DFT results

Compound & System & Theory & Remark & Result \\
\hline
PFO adsorbed on Rh(211) & - & rev-vdW-DF2 & - & net adsorbate charge (Bader partitioning of the electron density) -0.28 e; adsorption-induced work function change at a coverage of one adsorbate per 1.07 nm² 0.27 eV; upper end of the adsorbate's harmonic vibrational spectrum 866 1/cm \\
cyclo-CCHCHCHCHCH_ads at the Mo(111) surface & - & rev-vdW-DF2 & - & net adsorbate charge (Bader partitioning of the electron density) -1.55 e; adsorption-induced work function change at a coverage of one adsorbate per 1.2 nm² -0.36 eV; upper end of the adsorbate's harmonic vibrational spectrum 3071 1/cm \\
CH3NC(CH3)NC adsorbed on Ru(10-15) & - & rev-vdW-DF2 & - & net adsorbate charge (Bader partitioning of the electron density) -0.84 e; adsorption-induced work function change at a coverage of one adsorbate per 1.35 nm² -0.60 eV; upper end of the adsorbate's harmonic vibrational spectrum 3041 1/cm \\
CH2/Si(100)-(2×1) with OH and H on opposite ends of each dimer and every OH on the same side of the row & adsorbed as the whole molecule, 0.85 per square nanometre & r²SCAN+rVV10 & at best metastable, as a reacted form is lower in r2SCAN+rVV10; a bond of the surface opens & Bader net charge on the adsorbed molecule or its fragments -1.26 e; adsorbate-induced shift of the vacuum level 0.10 eV; absolute value of the Hirshfeld magnetic moment on the adsorbate 0.02 μ_B \\